DFT results

α-cristobalite SiO2(101) with 4.9 Q³ silanols/nm², Cl atom (in Cl2H2MoO2; bonded to Mo) of the adsorbed product of the step O-MoCl3(OH)* + H2O → O-MoCl2(OH)2* + HCl (earlier: MoCl5 binds at O-H and loses Cl as HCl, then H2O replaces the grafted group's Cl with OH, releasing HCl), adsorbed at an areal density of 0.61/nm²; HSE06 ΔSCF on r2SCAN+rVV10 geometries (remark: its lab check passed, but had no case like this; the product may have lower forms); EB(Cl 2p3/2) (adsorbate-free surface E_vac = 0, calibrated to one experimental line) 205.29 eV
bare Si(100) p(2×2) surface with tilted dimers, Cl atom (in Cl2Zr; bonded to Zr; one of 2 alike) of reacted ZrCl4 (split into Cl2Zr (on Si) and 2 × Cl (on Si)), adsorbed at an areal density of 0.85/nm²; HSE06 ΔSCF on r2SCAN+rVV10 geometries (remark: its lab check passed, but had no case like this; other products may be lower); EB(Cl 2p3/2) (adsorbate-free surface E_vac = 0, calibrated to one experimental line) 203.86 eV
(-111)-oriented monoclinic HfO2 after surface hydroxylation (2.3 × 10¹⁴ terminal and 2.3 × 10¹⁴ bridging OH groups/cm²), Cl atom (in Cl3Zr; bonded to Zr, and to Hf of the surface; Cl-Zr 2.61 Å, Cl-surface Hf 2.71 Å) of the adsorbed product of the step O-H* + ZrCl4 → O-ZrCl3* + HCl, adsorbed at an areal density of 0.76/nm²; PBEsol ΔSCF on r2SCAN+rVV10 geometries (remark: its lab check passed, but had no case like this; the product may have lower forms); EB(Cl 2p3/2) (adsorbate-free surface E_vac = 0, calibrated to one experimental line) 203.52 eV
amorphous InGaZnO4 with a surface OH density of 6.9 nm⁻², Cl atom (bonded to B, and to Zn of the surface) of intact adsorbed BCl3, adsorbed at an areal density of 0.86/nm²; HSE06 ΔSCF on r2SCAN+rVV10 geometries (remark: its lab check passed, but had no case like this; one small patch, and a learned potential made the glass; the surface is metastable, as it has a lower form; a bond of the surface opens); EB(Cl 2p3/2) (adsorbate-free surface E_vac = 0, calibrated to one experimental line) 204.04 eV
adsorbate-free CoSi2(111) cut to expose an intact Si-Co-Si sandwich layer, Cl atom (bonded to Si of the surface) of reacted ClF3 (split into Cl (on Si) and 3 × F (on Si)), adsorbed at an areal density of 0.91/nm²; r2SCAN ΔSCF on r2SCAN+rVV10 geometries (remark: its lab check passed, but had no case like this; other products may be lower); Cl 2p3/2 XPS peak position on a Fermi-referenced binding-energy scale calibrated with one measured line 198.58 eV
bare Mo(110) surface, Cl atom (in Cl2Ti; bonded to Ti, and to 3 Mo of the surface) of the adsorbed product of the step TiCl3* → TiCl2* + Cl* (earlier: TiCl4 dissociates at its bond to Cl), adsorbed at an areal density of 0.89/nm²; PBEsol ΔSCF on r2SCAN+rVV10 geometries (remark: its lab check passed, but had no case like this; the product may have lower forms); Cl 2p3/2 XPS peak position on a Fermi-referenced binding-energy scale calibrated with one measured line 199.89 eV
bare TiN(100), Cl atom (bonded to Ti, and to Ti of the surface; one of 4 alike) of intact adsorbed TiCl4, coverage 0.86 per nm²; RPBE ΔSCF on r2SCAN+rVV10 geometries (remark: its lab check passed, but had no case like this); Cl 2p3/2 XPS peak position on a Fermi-referenced binding-energy scale calibrated with one measured line 199.13 eV
bare Ru(0001) surface, Cl atom (bonded to 3 Ru of the surface) of the adsorbed product of the step WCl5 → WCl4* + Cl*, adsorbed at an areal density of 0.99/nm²; r2SCAN ΔSCF on r2SCAN+rVV10 geometries (remark: its lab check passed, but had no case like this; the product may have lower forms); Cl 2p3/2 XPS peak position on a Fermi-referenced binding-energy scale calibrated with one measured line 198.84 eV
bare NiSi(010), in the setting Pnma, whose b is the shortest axis, Cl atom (bonded to Si of the surface; one of 2 alike) of reacted Cl2 (split into 2 × Cl (on Si)), coverage 0.89 per nm²; PBEsol ΔSCF on r2SCAN+rVV10 geometries (remark: its lab check passed, but had no case like this; the thin slab distorts; the surface is metastable, as it has a lower form; other products may be lower); Cl 2p3/2 XPS peak position on a Fermi-referenced binding-energy scale calibrated with one measured line 198.63 eV
β-Si3N4(0001) (6.0 NH2/nm², 6.0 NH/nm²), Cl atom (in Cl3Si; bonded to Si; one of 3 alike) of the adsorbed product of the step N-H* + SiCl4 → N-SiCl3* + HCl, adsorbed at an areal density of 0.67/nm²; HSE06 ΔSCF on r2SCAN+rVV10 geometries (remark: its lab check passed, but had no case like this; the product may have lower forms); EB(Cl 2p3/2) (adsorbate-free surface E_vac = 0, calibrated to one experimental line) 204.57 eV
bare Ir(111), Cl atom (bonded to 3 Ir of the surface) of the adsorbed product of the step MoO2Cl2 → MoO2Cl* + Cl*, coverage 0.98 per nm²; RPBE ΔSCF on r2SCAN+rVV10 geometries (remark: its lab check passed, but had no case like this; the product may have lower forms); Cl 2p3/2 XPS peak position on a Fermi-referenced binding-energy scale calibrated with one measured line 198.80 eV
amorphous Al2O3 with a surface OH density of 7.2 nm⁻², Cl atom (in Cl2HSi; bonded to Si; one of 2 alike) of reacted SiHCl3 (split into Cl2H2OSi (with OH from the slab, with no bond to the surface) and Cl (on Al)), adsorbed at an areal density of 0.90/nm²; PBEsol ΔSCF on r2SCAN+rVV10 geometries (remark: its lab check passed, but had no case like this; one small patch, and a learned potential made the glass; the surface is metastable, as it has a lower form; other products may be lower); EB(Cl 2p3/2) (adsorbate-free surface E_vac = 0, calibrated to one experimental line) 205.12 eV
hydroxylated wurtzite ZnO(0001), with 5.6 bridging OH per nm², Cl atom (in Cl3Zr; bonded to Zr) of the adsorbed product of the step O-H* + ZrCl4 → O-ZrCl3* + HCl, coverage 0.92 per nm²; PBEsol ΔSCF on r2SCAN+rVV10 geometries (remark: its lab check passed, but had no case like this; the slab has an unscreened polarization field; the slab's own field lowers the top's lines by roughly 0.2 eV against the substrate's; the product may have lower forms); EB(Cl 2p3/2) (adsorbate-free surface E_vac = 0, calibrated to one experimental line) 201.85 eV
bare Al(111), Cl atom (bonded to 2 Al of the surface) of the adsorbed product of the step MoCl4* → MoCl3* + Cl* (earlier: MoCl5 dissociates at its bond to Cl), coverage 0.91 per nm²; PBEsol ΔSCF on r2SCAN+rVV10 geometries (remark: its lab check passed, but had no case like this; the product may have lower forms); Cl 2p3/2 XPS peak position on a Fermi-referenced binding-energy scale calibrated with one measured line 199.17 eV
bare anatase TiO2(101), Cl atom (in Cl3MoO; bonded to Mo; Cl-Mo 2.29 Å) of reacted MoOCl4 (split into Cl3MoO (on O and Ti) and Cl (on Ti)), coverage 0.86 per nm²; r2SCAN ΔSCF on r2SCAN+rVV10 geometries (remark: its lab check passed, but had no case like this; other products may be lower); EB(Cl 2p3/2) (adsorbate-free surface E_vac = 0, calibrated to one experimental line) 204.17 eV
bare Co(0001), Cl atom (in Cl4Mo; bonded to Mo, and to 2 Co of the surface) of reacted MoCl5 (split into Cl4Mo (on Co) and Cl (on Co)), coverage 1.19 per nm²; r2SCAN ΔSCF on r2SCAN+rVV10 geometries (remark: its lab check passed, but had no case like this; other products may be lower); Cl 2p3/2 XPS peak position on a Fermi-referenced binding-energy scale calibrated with one measured line 198.62 eV
bare NiAl(110), Cl atom (bonded to Mo, and to Al of the surface; one of 4 alike) of intact adsorbed MoCl5, coverage 1.08 per nm²; r2SCAN ΔSCF on r2SCAN+rVV10 geometries (remark: its lab check passed, but had no case like this; may be in another magnetic state); Cl 2p3/2 XPS peak position on a Fermi-referenced binding-energy scale calibrated with one measured line 197.75 eV
bare monoclinic ZrO2(-111), Cl atom (bonded to Hf, and to Zr of the surface; one of 2 alike) of intact adsorbed HfCl4, coverage 0.75 per nm²; PBEsol ΔSCF on r2SCAN+rVV10 geometries (remark: its lab check passed, but had no case like this; partly dissociated, with a bond stretched by over 18%); EB(Cl 2p3/2) (adsorbate-free surface E_vac = 0, calibrated to one experimental line) 203.59 eV
bare Cu(111) surface, Cl atom (bonded to Zr, and to Cu of the surface; one of 4 alike) of intact adsorbed ZrCl4, adsorbed at an areal density of 1.14/nm²; RPBE ΔSCF on r2SCAN+rVV10 geometries (remark: its lab check passed, but had no case like this); Cl 2p3/2 XPS peak position on a Fermi-referenced binding-energy scale calibrated with one measured line 198.46 eV
bare Si0.5Ge0.5(100) slab with surface dimers buckled in a p(2 × 2) pattern, Cl atom (bonded to Si of the surface) of reacted HCl (split into Cl (on Si) and H (on Ge)), adsorbed at an areal density of 0.82/nm²; PBEsol ΔSCF on r2SCAN+rVV10 geometries (remark: one random arrangement of the alloy; other products may be lower); EB(Cl 2p3/2) (adsorbate-free surface E_vac = 0, calibrated to one experimental line) 203.83 eV
(111)-oriented bixbyite In2O3 with a bare surface, Cl atom (in ClMoO2; bonded to Mo) of reacted MoO2Cl2 (split into ClMoO2 (on In and O) and Cl (on In)), adsorbed at an areal density of 0.56/nm²; r2SCAN ΔSCF on r2SCAN+rVV10 geometries (remark: its lab check passed, but had no case like this; other products may be lower); EB(Cl 2p3/2) (adsorbate-free surface E_vac = 0, calibrated to one experimental line) 205.20 eV
bare Rh(111), Cl atom (bonded to 3 Rh of the surface) of the adsorbed product of the step TiCl4 → TiCl3* + Cl*, coverage 1.01 per nm²; r2SCAN ΔSCF on r2SCAN+rVV10 geometries (remark: its lab check passed, but had no case like this; the product may have lower forms); Cl 2p3/2 XPS peak position on a Fermi-referenced binding-energy scale calibrated with one measured line 198.53 eV